Q: What does r2SCAN+D3(BJ)-ATM give for Cu (uniaxial [001] strain of +2%)?
A: The in-plane ρ_0 × λ (⊥ c) is 6.555 10⁻¹⁶ Ω m², the out-of-plane (c-axis) ρλ product is 6.483 10⁻¹⁶ Ω m², the ΔE vs. the undeformed cell is 1.004 meV atom⁻¹ and the stress along the uniaxial loading direction (positive for tension) is 1.614 GPa.

Task: estimate the GGA-PBEsol result for BaMg2AgSi (I4mm, No. 107).
Answer: in-plane ρ_0 × λ (⊥ c) 19.19 10⁻¹⁶ Ω m², out-of-plane (c-axis) ρλ product 17.60 10⁻¹⁶ Ω m², polycrystalline Poisson's ratio ν (Hill average) 0.258, longitudinal sound velocity v_l (polycrystalline) 4.424 km/s, transverse acoustic velocity v_T in polycrystalline form 2.527 km/s and θ_D from elastic constants 288.3 K

Task: estimate the vdW-DF2 result for TiTaWAg (P4mm).
Answer: in-plane ρ_0 × λ (⊥ c) 10.18 10⁻¹⁶ Ω m² and out-of-plane (c-axis) ρλ product 8.332 10⁻¹⁶ Ω m²

Task: estimate the GGA-PBEsol result for TaPt2Ag (I4/mmm, No. 139) (lattice fixed to that of HfPt2Ag).
Answer: in-plane ρ_0 × λ (⊥ c) 22.89 10⁻¹⁶ Ω m² and out-of-plane (c-axis) ρλ product 18.34 10⁻¹⁶ Ω m²

Q: What does optPBE-vdW give for NbVW2 (P4/mmm, No. 123)?
A: The in-plane ρ_0 × λ (⊥ c) is 6.346 10⁻¹⁶ Ω m² and the out-of-plane (c-axis) ρλ product is 7.185 10⁻¹⁶ Ω m².

Q: What does GGA-PBEsol give for Ti2Ta3 (R-3m, No. 166)?
A: The in-plane ρ_0 × λ (⊥ c) is 5.973 10⁻¹⁶ Ω m², the out-of-plane (c-axis) ρλ product is 6.027 10⁻¹⁶ Ω m², the polycrystalline Poisson's ratio ν (Hill average) is 0.379, the longitudinal sound velocity v_l (polycrystalline) is 4.303 km/s, the transverse acoustic velocity v_T in polycrystalline form is 1.897 km/s and the θ_D from elastic constants is 247.2 K.

Task: estimate the GGA-PBEsol result for Ba2AuSb (P4/mmm) (on the lattice of Sr2AuSb).
Answer: in-plane ρ_0 × λ (⊥ c) 44.14 10⁻¹⁶ Ω m² and out-of-plane (c-axis) ρλ product 19.14 10⁻¹⁶ Ω m²

Q: What does GGA-PBEsol give for YGa2 (P6/mmm)?
A: The in-plane ρ_0 × λ (⊥ c) is 13.21 10⁻¹⁶ Ω m² and the out-of-plane (c-axis) ρλ product is 17.18 10⁻¹⁶ Ω m².

Q: What does GGA-PBEsol give for MoAs (P-6m2) (-1% uniaxial strain along [0001])?
A: The in-plane ρ_0 × λ (⊥ c) is 13.36 10⁻¹⁶ Ω m², the out-of-plane (c-axis) ρλ product is 10.16 10⁻¹⁶ Ω m², the ΔE vs. the undeformed cell is 1.427 meV atom⁻¹ and the stress along the uniaxial loading direction (positive for tension) is -3.043 GPa.

Task: estimate the GGA-PBEsol result for LaRhZnGe2 (I-4m2, No. 119).
Answer: in-plane ρ_0 × λ (⊥ c) 20.50 10⁻¹⁶ Ω m², out-of-plane (c-axis) ρλ product 14.06 10⁻¹⁶ Ω m², polycrystalline Poisson's ratio ν (Hill average) 0.317 and longitudinal sound velocity v_l (polycrystalline) 4.644 km/s

Task: estimate the GGA-PBEsol result for PtZn3 (I4/mmm).
Answer: in-plane ρ_0 × λ (⊥ c) 9.930 10⁻¹⁶ Ω m² and out-of-plane (c-axis) ρλ product 17.10 10⁻¹⁶ Ω m²

Q: What does r²SCAN give for ScCuGa2 (R-3m, No. 166)?
A: The in-plane ρ_0 × λ (⊥ c) is 11.88 10⁻¹⁶ Ω m² and the out-of-plane (c-axis) ρλ product is 15.33 10⁻¹⁶ Ω m².